Simulation summary

121Sb Mössbauer spectroscopy of Sc6WSb2 (space group P-62m) was studied in DFT-r2SCAN, where its isomer shift at Sb nuclei (InSb standard) equals 1.76 mm/s, its signed quadrupole coupling constant (QCC) of Sb equals -0.42 mm/s, its EFG V_zz (Sb) equals 0.95 ×10²¹ V/m² and its EFG asymmetry parameter η at the Sb site equals 0.00.
121Sb Mössbauer spectroscopy of Sn3SbAs4 (space group Cmmm) was studied in DFT-r2SCAN, where its isomer shift at Sb nuclei (InSb standard) equals -3.96 mm/s and its signed quadrupole coupling constant (QCC) of Sb equals -0.15 mm/s.
Within r2SCAN+rVV10, 121Sb Mössbauer spectroscopy of Zn2Sn2SbAs3 (space group C2) is found to have an isomer shift at Sb nuclei (InSb standard) of 0.14 mm/s, a signed quadrupole coupling constant (QCC) of Sb of 11.84 mm/s, an EFG V_zz (Sb) of -27.0 ×10²¹ V/m² and an EFG asymmetry parameter η at the Sb site of 0.59.
Within r2SCAN+rVV10, the 121Sb Mössbauer spectrum of Zn3SnSb3 (space group R-3) is found to have an isomer shift at Sb nuclei (InSb standard) of -0.39 mm/s, a signed quadrupole coupling constant (QCC) of Sb of -2.15 mm/s, an EFG V_zz (Sb) of 4.91 ×10²¹ V/m² and an EFG asymmetry parameter η at the Sb site of 0.73.
The 121Sb Mössbauer spectrum of RbSbBr6 (space group C2/c) was studied in r2SCAN+rVV10, where its isomer shift at Sb nuclei (InSb standard) equals 2.57 mm/s, its signed quadrupole coupling constant (QCC) of Sb equals -0.83 mm/s, its EFG V_zz (Sb) equals 1.89 ×10²¹ V/m² and its EFG asymmetry parameter η at the Sb site equals 0.36.
Within r2SCAN+rVV10, the 121Sb Mössbauer spectrum of Rb2SnSb (space group Pbcm) is found to have an isomer shift at Sb nuclei (InSb standard) of 0.20 mm/s, a signed quadrupole coupling constant (QCC) of Sb of 13.05 mm/s, an EFG V_zz (Sb) of -29.8 ×10²¹ V/m² and an EFG asymmetry parameter η at the Sb site of 0.26.
121Sb Mössbauer spectroscopy of CuPt-ordered InSb0.5As0.5 was studied in r2SCAN+rVV10, where its isomer shift at Sb nuclei (InSb standard) equals 0.63 mm/s, its signed quadrupole coupling constant (QCC) of Sb equals -2.13 mm/s, its EFG V_zz (Sb) equals 4.85 ×10²¹ V/m² and its EFG asymmetry parameter η at the Sb site equals 0.00.
121Sb Mössbauer spectroscopy of Na4Y3SbTe8 (space group R-3m) was studied in r2SCAN+rVV10, where its isomer shift at Sb nuclei (InSb standard) equals -7.13 mm/s, its signed quadrupole coupling constant (QCC) of Sb equals 1.15 mm/s, its EFG V_zz (Sb) equals -2.63 ×10²¹ V/m² and its EFG asymmetry parameter η at the Sb site equals 0.00.